Y4Sc2O9 (C2/m, No. 12), neutral oxygen vacancy (V_O) (next to 3 Sc and 1 Y), relative to the pure elements, supercell of 30 atoms
functional: r2SCAN
defect formation enthalpy ΔH_f: 6.66 eV

Nb10Si6C (P-31m, No. 162), neutral native niobium interstitial (Nb_i), relative to the pure elements, supercell of 34 atoms
functional: MACE-MPA-0 (machine-learned potential)
defect formation enthalpy ΔH_f: 4.28 eV

TiPt2S2Se4 (P-3m1), neutral Se-on-S antisite, 36-atom cell, from the pure elements
functional: PET-OMat-S (machine-learned potential)
remark: doubtful: it includes the strain energy of another functional's geometry
defect formation enthalpy ΔH_f: 0.20 eV

Na2CaSnBr6 (R3, No. 146), neutral hydrogen interstitial (H_i), relative to the pure elements, supercell of 30 atoms
functional: SCAN+rVV10
remark: doubtful: it includes the strain energy of another functional's geometry
defect formation enthalpy ΔH_f: 1.90 eV

LaZnSi (P63/mmc, No. 194), neutral native zinc interstitial (Zn_i), relative to the pure elements, supercell of 24 atoms
functional: LDA
remark: doubtful: it includes the strain energy of another functional's geometry
defect formation enthalpy ΔH_f: 0.82 eV

TiPd4Au3 (I4/mmm, No. 139), neutral hydrogen interstitial (H_i), relative to the pure elements, supercell of 32 atoms
functional: r2SCAN
defect formation enthalpy ΔH_f: 0.40 eV

Mg4NiCu2 (R-3m, No. 166), neutral native copper interstitial (Cu_i), relative to the pure elements, supercell of 28 atoms
functional: LDA
remark: doubtful: it includes the strain energy of another functional's geometry
defect formation enthalpy ΔH_f: -0.15 eV

Y3CuAl3 (P-1, No. 2), neutral copper vacancy (V_Cu), relative to the pure elements, supercell of 28 atoms
functional: SevenNet-l3i5 (machine-learned potential)
defect formation enthalpy ΔH_f: 1.36 eV

Y6Sb2As3Te (P-1), neutral Te interstitial, 36-atom cell, from the pure elements
functional: r²SCAN+SOC
remark: doubtful: it includes the strain energy of another functional's geometry
defect formation enthalpy ΔH_f: 3.15 eV

Ba6RhSb2 (P31m), neutral Rh interstitial, 27-atom cell, from the pure elements
functional: vdW-DF-C09
remark: doubtful: it includes the strain energy of another functional's geometry
defect formation enthalpy ΔH_f: -0.55 eV

ordered Ba0.25Sr0.75S (P4/mmm, No. 123), neutral sulfur vacancy (V_S) (next to 6 Sr), relative to the pure elements, supercell of 32 atoms
functional: r2SCAN
defect formation enthalpy ΔH_f: 5.39 eV

Hf2ZrRh (P4/mmm, No. 123), neutral native zirconium interstitial (Zr_i), relative to the pure elements, supercell of 32 atoms
functional: MACE-MPA-0 (machine-learned potential)
defect formation enthalpy ΔH_f: 3.51 eV

Rb2ReCl6 (Fm-3m), neutral Re vacancy, 36-atom cell, from the pure elements
functional: HSE06
remark: not the ground state; doubtful: it includes the strain energy of another functional's geometry
defect formation enthalpy ΔH_f: 9.55 eV

ordered Cd0.625Hg0.375Se0.75Te0.25 (P1, No. 1), neutral cadmium vacancy (V_Cd) (site 4 of 5), relative to the pure elements, supercell of 32 atoms
functional: TPSS
remark: doubtful: it includes the strain energy of another functional's geometry
defect formation enthalpy ΔH_f: 2.52 eV

ordered In0.125Ga0.625Al0.25N (C222, No. 21), neutral gallium on the aluminum site (Ga_Al), relative to the pure elements, supercell of 32 atoms
functional: PBEsol
defect formation enthalpy ΔH_f: 1.73 eV

Sc2V2Ge2N (I4/mmm, No. 139), neutral scandium vacancy (Vac_Sc), relative to the pure elements, supercell of 35 atoms
functional: PET-OMat-S (machine-learned potential)
defect formation enthalpy ΔH_f: 2.96 eV

Sc2HfPd3Ge3 (Amm2, No. 38), neutral scandium on the palladium site (Sc_Pd) (4-fold site), relative to the pure elements, supercell of 36 atoms
functional: r²SCAN+SOC
remark: doubtful: it includes the strain energy of another functional's geometry
defect formation enthalpy ΔH_f: 0.68 eV

Ca3PdGe3 (Cmcm, No. 63), neutral native germanium interstitial (Ge_i), relative to the pure elements, supercell of 28 atoms
functional: r2SCAN
remark: doubtful: a label or description may not fit the structure that was computed
defect formation enthalpy ΔH_f: 1.24 eV

KBi2SbO6 (R3), neutral Bi vacancy (site 1 of 2), 40-atom cell, from the pure elements
functional: PBEsol
defect formation enthalpy ΔH_f: 4.94 eV

TiTaNb3 (P-1), neutral Ti vacancy, 30-atom cell, from the pure elements
functional: BEEF-vdW
remark: doubtful: it includes the strain energy of another functional's geometry
defect formation enthalpy ΔH_f: 2.84 eV

ordered Ba0.5Sr0.5Zn (R3m, No. 160), neutral barium vacancy (V_Ba), relative to the pure elements, supercell of 28 atoms
functional: r²SCAN+SOC
defect formation enthalpy ΔH_f: 1.64 eV

ordered Mg2.5Zn0.5Ag2 (P4/mmm, No. 123), neutral magnesium vacancy (V_Mg) (site 3 of 3), relative to the pure elements, supercell of 40 atoms
functional: PET-OMAD-S (machine-learned potential)
defect formation enthalpy ΔH_f: 1.16 eV

Ca3PdGa3Ge2 (P31m, No. 157), neutral palladium on the germanium site (Pd_Ge), relative to the pure elements, supercell of 54 atoms
functional: optB88-vdW
remark: doubtful: it includes the strain energy of another functional's geometry
defect formation enthalpy ΔH_f: -0.39 eV

Zr3MoC2N2 (P1, No. 1), neutral carbon vacancy (V_C) (next to 1 Mo and 5 Zr), relative to the pure elements, supercell of 32 atoms
functional: r2SCAN
defect formation enthalpy ΔH_f: 1.69 eV